Ni3B/3C-SiC(110) contact
functional: r²SCAN with HSE06 band edges
remark: this method failed its lab check
electron barrier height: 0.54 eV
hole barrier height: 1.68 eV

NiSi0.5Ge0.5(010)/Si0.5Ge0.5(001)
functional: hybrid DFT (HSE06)
remark: an idealized interface; the same calculation in r2SCAN failed its lab check
electron Schottky barrier height: 0.73 eV
Schottky barrier height for holes: 0.19 eV